Computed values

- GeSi4O10 (F222), neutral O vacancy (site 2 of 3), 30-atom cell, from the pure elements: MACE-MPA-0 (machine-learned potential) defect formation energy 6.21 eV
- Na2AcYSe4 (#10), neutral Ac-site vacancy, 32-atom cell, from the pure elements: PBEsol defect formation energy 8.48 eV
- InGa2AsSb2 (#6), neutral Ga-site vacancy (site 1 of 4), 24-atom cell, from the pure elements: r²SCAN+D3(BJ)-ATM defect formation energy 2.22 eV
- Cd3InAlO6 (#160), neutral H in an interstitial position, 33-atom cell, from the pure elements: r²SCAN+D3(BJ) (remark: doubtful: it includes the strain energy of another functional's geometry) defect formation energy -0.07 eV
- La5Sn2O12 (#12), neutral O-site vacancy (site 1 of 4), 38-atom cell, from the pure elements: HSE06 (remark: doubtful: it includes the strain energy of another functional's geometry) defect formation energy -1.35 eV
- Ga3PAsSb (#115), neutral interstitial P, 24-atom cell, from the pure elements: r2SCAN defect formation energy 2.68 eV
- RuRhPtAl3 (Amm2), neutral Al vacancy (next to 6 Al, 2 Pt, 2 Rh and 4 Ru), 24-atom cell, from the pure elements: HSE06 (remark: doubtful: it includes the strain energy of another functional's geometry) defect formation energy 3.52 eV
- Cd2HgSeTe2 (C2), neutral Se vacancy, 24-atom cell, from the pure elements: PBEsol defect formation energy 1.91 eV
- CsH4AlO2F4 (#15), neutral F-site vacancy (site 1 of 2), 24-atom cell, from the pure elements: PBEsol (remark: doubtful: a label or description may not fit the structure that was computed) defect formation energy 6.49 eV
- La8Rh3Co (#166), neutral antisite Co on the Rh sublattice, 24-atom cell, from the pure elements: r2SCAN defect formation energy 1.89 eV
- BaGeP2 (#122), neutral P-site vacancy, 32-atom cell, from the pure elements: SOGGA (remark: doubtful: it includes the strain energy of another functional's geometry) defect formation energy 1.27 eV
- NaBiHf2O6 (#44), neutral O-site vacancy (site 1 of 3), 30-atom cell, from the pure elements: SevenNet-l3i5 (machine-learned potential) defect formation energy 5.59 eV
- La4AsTe7 (P-4m2), neutral As interstitial, 24-atom cell, from the pure elements: HSE06 (remark: doubtful: it includes the strain energy of another functional's geometry) defect formation energy 3.40 eV
- TiAl7 (#225), neutral Al-site vacancy (next to 10 Al and 2 Ti), 32-atom cell, Ti-rich: MACE-MPA-0 (machine-learned potential) defect formation energy 0.88 eV
- Rb2PdPtO4 (#6), neutral O-site vacancy (site 1 of 2), 32-atom cell, from the pure elements: r2SCAN defect formation energy 2.81 eV
- B4PAsSb2 (#121), neutral antisite Sb on the As sublattice, 32-atom cell, from the pure elements: PBEsol defect formation energy 0.64 eV
- CuTi4InSe8 (#119), neutral antisite Cu on the Se sublattice (next to 1 Cu and 3 Ti), 28-atom cell, from the pure elements: PET-OMat-S (machine-learned potential) defect formation energy 3.78 eV
- CaPd2Zn2 (#139), neutral B in an interstitial position, 30-atom cell, from the pure elements: PET-OMat-S (machine-learned potential) defect formation energy 1.04 eV
- In5GaN4As2 (Cm), neutral In vacancy (site 2 of 5), 24-atom cell, from the pure elements: HSE06 (remark: doubtful: it includes the strain energy of another functional's geometry) defect formation energy 4.41 eV
- Sc2Pt9Zn (#123), neutral H in an interstitial position, 24-atom cell, from the pure elements: r²SCAN+SOC defect formation energy 0.42 eV
- TiV3In2C2 (P3m1), neutral In-on-Ti antisite, 32-atom cell, from the pure elements: r2SCAN defect formation energy 3.82 eV
- TiAlNb2C4 (#2), neutral antisite Al on the Nb sublattice, 32-atom cell, from the pure elements: r²SCAN+D3(BJ)-ATM defect formation energy 2.38 eV
- YScSb2 (#164), neutral interstitial Sb, 36-atom cell, from the pure elements: HSE06 (remark: doubtful: it includes the strain energy of another functional's geometry) defect formation energy 2.61 eV
- Hf2Cu3Ga (#69), neutral Hf-site vacancy (next to 8 Cu, 4 Ga and 2 Hf), 36-atom cell, from the pure elements: PET-OMat-S (machine-learned potential) defect formation energy 2.07 eV
- La5Ga2Sn (#140), neutral La-site vacancy (14-fold site), 32-atom cell, from the pure elements: WC (remark: doubtful: it includes the strain energy of another functional's geometry) defect formation energy 1.89 eV
- Ba2TaAs3 (#63), neutral Ba-site vacancy, 24-atom cell, from the pure elements: HSE06 (remark: doubtful: it includes the strain energy of another functional's geometry) defect formation energy 2.34 eV
- Pb4Cd3SeTe6 (#2), neutral H in an interstitial position, 28-atom cell, from the pure elements: optB88-vdW (remark: doubtful: it includes the strain energy of another functional's geometry) defect formation energy 1.24 eV
- Ta3Bi2S6 (#193), neutral He in an interstitial position, 44-atom cell, from the pure elements: HSE06 (remark: doubtful: it includes the strain energy of another functional's geometry) defect formation energy 0.31 eV
- TlPdF3 (#221), neutral interstitial F, 40-atom cell, from the pure elements: LDA (remark: doubtful: it includes the strain energy of another functional's geometry) defect formation energy -1.11 eV
- TiAlTa2C4 (#10), neutral Ta-site vacancy (site 2 of 2), 32-atom cell, from the pure elements: r2SCAN defect formation energy 7.03 eV
- Rh5Sn (#65), neutral Sn-site vacancy, 36-atom cell, Rh-rich: HSE06 (remark: doubtful: it includes the strain energy of another functional's geometry) defect formation energy 2.74 eV
- Ca2ScPt7P3 (#119), neutral Pt-site vacancy (site 1 of 4), 26-atom cell, from the pure elements: HSE06 (remark: doubtful: it includes the strain energy of another functional's geometry) defect formation energy 2.60 eV